{"compound": "amorphous SiO2 with 4.1 OH per nm²", "system": "etch step (*O)2Si(OH)2 + H2O(g) → (*O)Si(OH)3 + *OH (H2O breaking the Si-O back bond; once the site has reacted with 1 H2O), at the Si that starts bonded to O at 1.61, O at 1.63, O at 1.63 and O at 1.63 Å, whose 1.63 Å bond breaks, 1.45 nm² cell", "method": "transition-state theory on RPBE//r2SCAN+rVV10", "remark": "r2SCAN+rVV10 missed its lab check on barriers; one patch of a glass that a learned potential made; one site of one small amorphous model; the surface is metastable, as it has a lower form", "log10 reaction rate (s⁻¹ per free site, from gas, 1 Torr, 250 °C)": -13.1, "log10 reaction rate (s⁻¹ per free site, from gas, 1 Torr, 600 °C)": -7.2, "log10 of the forward rate constant (s⁻¹) at 25 °C, starting from the adsorbed reactant": -18.4, "log10 of the forward rate constant (s⁻¹) at 250 °C, starting from the adsorbed reactant": -5.4, "log10 of the forward rate constant (s⁻¹) at 600 °C, starting from the adsorbed reactant": 1.5}
{"compound": "Si(110) with a monolayer of H (one on each outermost Si atom)", "system": "etch step (*Si)(*SiH)2SiF + H2O(g) → (*Si)(*SiH)SiF(OH) + *SiH2 (H2O breaking the Si-Si chain bond), periodic slab with a lateral area of 1.25 nm²", "method": "transition-state theory on HSE06-D3(BJ)//r2SCAN+rVV10 with a ωB97M-V cluster correction", "remark": "r2SCAN+rVV10 missed its lab check on barriers", "log10 reaction rate (s⁻¹ per free site, from gas, 1 Torr, 25 °C)": -26.7, "log10 reaction rate (s⁻¹ per free site, from gas, 1 Torr, 250 °C)": -14.2, "log10 reaction rate (s⁻¹ per free site, from gas, 1 Torr, 600 °C)": -7.4, "log10 of the forward rate constant (s⁻¹) at 25 °C, starting from the adsorbed reactant": -20.9, "log10 of the forward rate constant (s⁻¹) at 250 °C, starting from the adsorbed reactant": -7.4}